Calculated properties

| compound | system | theory | remark | result |
|---|---|---|---|---|
| adsorbate-free cubic-phase TaN(100) with structural distortion | surface Ta atom (bonded to H and 5 N; 0.5 Å below the adsorbate-free surface's top heavy atom) beside adsorbed atomic H, θ = 0.65 nm⁻² | RPBE ΔSCF on r²SCAN+rVV10 geometries | its lab check passed, but had no case like this; the thin slab distorts; the surface is metastable, as it has a lower form; the slab is probably too thin, so it may be 0.4 eV off | core-level Ta 4f7/2 binding-energy shift (relative to the substrate's own line) -0.36 eV |
| bare MgO (100) substrate | Ta atom (bonded to 5 Cl, and to O of the surface) of intact adsorbed TaCl5, θ = 0.71 nm⁻² | r²SCAN ΔSCF on r²SCAN+rVV10 geometries | not checked against measurements; a bond of the surface opens; less sure, as electrons probably drifted into a level that the hole pulls down; less sure for a transition metal in a compound | core-level Ta 4f7/2 binding-energy shift (relative to Ta bonded to 5 Cl in gaseous TaCl5) -2.57 eV; final-state (screening) part of the Ta 4f7/2 shift (relative to Ta bonded to 5 Cl in gaseous TaCl5) -1.26 eV |
| OH-terminated amorphous InGaZnO₄ (6.9 OH nm⁻²) | Ta atom (in C8H19N2Ta; bonded to 2 N, and to 3 O of the surface) of the adsorbed product of the step O-H* + O-Ta(NtBu)(NEt2)2* → (O)2Ta(NtBu)(NEt2)* + HNEt2 (earlier: Ta(NtBu)(NEt2)3 binds at O-H and loses NEt2 as HNEt2), θ = 0.86 nm⁻² | r²SCAN ΔSCF on r²SCAN+rVV10 geometries | not checked against measurements; one small patch, and a learned potential made the glass; the surface is metastable, as it has a lower form; the product may have lower forms; less sure for a transition metal in a compound | core-level Ta 4f7/2 binding-energy shift (relative to Ta bonded to 4 N in gaseous Ta(NtBu)(NEt2)3) -0.04 eV; initial-state part of the Ta 4f7/2 shift (relative to Ta bonded to 4 N in gaseous Ta(NtBu)(NEt2)3) 0.56 eV; final-state (screening) part of the Ta 4f7/2 shift (relative to Ta bonded to 4 N in gaseous Ta(NtBu)(NEt2)3) -0.60 eV |